DFT results

We ran rev-vdW-DF2 on GaAlSe2Te (space group R3m, #160) and found that its formation enthalpy is -0.50 eV atom⁻¹.
We ran SevenNet-0 (machine-learned potential) on Mg3P2 (magnesium phosphide) (space group P-3m1, #164) and found that its formation enthalpy is -0.64 eV atom⁻¹. Experiment gives Mg3P2 (Ia-3) a formation enthalpy of -464 kJ/mol (298 K).
We ran GGA-PBEsol on NdLaNa2O4 (space group I-4m2, #119) (remark: doubtful: the run may have ended in a false, metastable or unconverged electronic or spin state) and found that its formation enthalpy is -2.69 eV atom⁻¹.
We ran RPBE on Mg2BaF6 (space group P-3m1, #164) (remark: doubtful: it includes the strain energy of another functional's geometry) and found that its formation enthalpy is -3.27 eV atom⁻¹.
We ran r²SCAN on ordered YTa0.5Nb0.5O4 (space group P2, #3) and found that its formation enthalpy is -3.56 eV atom⁻¹.
We ran RPBE on Mg2HfTiO6 (space group I4mm) (remark: doubtful: it includes the strain energy of another functional's geometry) and found that its formation enthalpy is -2.70 eV atom⁻¹.
We ran GGA-PBEsol on RuLaKO4 (space group I4mm, #107) and found that its formation enthalpy is -2.04 eV atom⁻¹.
When MoSiC2 (space group P3m1, #156) is calculated with PET-OMat-S (machine-learned potential), the formation enthalpy is 0.20 eV atom⁻¹.
When ordered Na0.5Li0.5BiO3 (space group Cmmm, #65) is calculated with MACE-MPA-0 (machine-learned potential), the formation enthalpy is -1.21 eV atom⁻¹.
When ordered W0.5Mo0.5S2 (space group P-6m2, #187) is calculated with DFT-LDA (remark: doubtful: it includes the strain energy of another functional's geometry), the formation enthalpy is -1.06 eV atom⁻¹.
We ran DFT-LDA on WSnO5 (space group I4mm, #107) (remark: doubtful: it includes the strain energy of another functional's geometry) and found that its formation enthalpy is -1.98 eV atom⁻¹.
We ran GGA-PBEsol on Al2IrMn (space group P4/mmm, #123) and found that its formation enthalpy is -0.57 eV atom⁻¹.